- C3H6N2O in I41/a: r2SCAN+rVV10 11 component of the elastic stiffness tensor in Voigt notation 48.9 GPa, 12 component of the elastic stiffness tensor in Voigt notation 6.1 GPa, 13 component of the elastic stiffness tensor in Voigt notation 4.2 GPa, 33 component of the elastic stiffness tensor in Voigt notation 55.6 GPa, 44 component of the elastic stiffness tensor in Voigt notation 7.3 GPa, 66 component of the elastic stiffness tensor in Voigt notation -0.4 GPa
- La4YSc3Se8 in R-3m: r²SCAN 11 component of the elastic stiffness tensor in Voigt notation 123 GPa, 12 component of the elastic stiffness tensor in Voigt notation 38.9 GPa, 13 component of the elastic stiffness tensor in Voigt notation 69.4 GPa, 33 component of the elastic stiffness tensor in Voigt notation 103 GPa, 44 component of the elastic stiffness tensor in Voigt notation 61.9 GPa, 14 component of the elastic stiffness tensor in Voigt notation -27.4 GPa
- triclinic AuY₃S₆ in #2: r²SCAN 45 component of the elastic stiffness tensor in Voigt notation 0.0 GPa, 46 component of the elastic stiffness tensor in Voigt notation 7.5 GPa, 56 component of the elastic stiffness tensor in Voigt notation -1.2 GPa
- monoclinic NpCr₂Na₂S₆ in #12: r²SCAN 44 component of the elastic stiffness tensor in Voigt notation 21.7 GPa, 55 component of the elastic stiffness tensor in Voigt notation 17.0 GPa, 66 component of the elastic stiffness tensor in Voigt notation 41.9 GPa, 15 component of the elastic stiffness tensor in Voigt notation -3.3 GPa, 25 component of the elastic stiffness tensor in Voigt notation 8.6 GPa, 35 component of the elastic stiffness tensor in Voigt notation 2.1 GPa